Computed values

KCaP3O9 [P-6c2, hexagonal], p-type transport / r²SCAN + spin-orbit coupling / Seebeck coefficient at 600 K (doping 1e+18 per cm³): 770 μV/K / Seebeck coefficient at 600 K (doping 1e+19 per cm³): 572 μV/K / Seebeck coefficient at 600 K (doping 1e+20 per cm³): 373 μV/K / Seebeck coefficient at 600 K (doping 1e+21 per cm³): 173 μV/K
Cs2ZrO3 [Cmcm] / DFT-r2SCAN / energy above hull: 0.0 meV/atom / cohesive energy: 5.26 eV/atom / density: 5.15 g/cm³; vs experiment: density = 5.2 g/cm³ (orthorhombic, theoretical (X-ray) density)